According to GGA-PBE, MnCoPd3Ni3 in P4mm, #99 has a DOS within ~0.2 eV of EF of 1.095 states/eV per atom, a spin polarisation of the electronic states near the Fermi level of -64.79 % and a largest atomic spin magnetic moment of 3.585 Bohr magnetons. At the DFT-LDA level, tin(II) telluride (SnTe) in R-3m, #166 (on the lattice of PtTe) (remark: doubtful) shows a DOS within ~0.2 eV of EF of 0.180 states/eV per atom. At the GGA-PBE level, LaCdGa in P-6m2, #187 shows a DOS within ~0.2 eV of EF of 0.846 states/eV per atom and a mean Fermi velocity ⟨vF⟩ of 3.718 10⁵ m/s. At the vdW-DF-C09 level, L12 Ni3Pt shows a DOS within ~0.2 eV of EF of 1.637 states/eV per atom, a spin polarisation of the electronic states near the Fermi level of -64.87 %, an isotropic shear modulus μ (Hill approximation) of 105.4 GPa, an E_VRH of 275.8 GPa, an elastic constant C11 of 319.6 GPa and an elastic constant C12 of 200.0 GPa. At the GGA-PBEsol level, Ti3Nb2N5 in Immm, #71 (+2% biaxial strain in the (001) plane, other dimensions held) shows a DOS within ~0.2 eV of EF of 0.472 states/eV per atom and an average in-plane stress (tensile positive) of 13.19 GPa. At the DFT-LDA level, Zr2CrB2 in P4/mbm, #127 (remark: not the ground state) shows a DOS within ~0.2 eV of EF of 0.736 states/eV per atom, a spin polarisation of the electronic states near the Fermi level of -12.11 % and a largest atomic spin magnetic moment of 0.241 Bohr magnetons. At the rev-vdW-DF2 level, cobalt iodide (CoI2) in R-3m, #166 shows a DOS within ~0.2 eV of EF of 0.749 states/eV per atom, a mean Fermi velocity ⟨vF⟩ of 2.790 10⁵ m/s, a spin polarisation of the electronic states near the Fermi level of 96.36 % and a largest atomic spin magnetic moment of 0.915 Bohr magnetons. According to PW91, HfZrC2 in P4/mmm (-3.6% uniaxial strain along [001], other dimensions held) has a DOS within ~0.2 eV of EF of 0.132 states/eV per atom.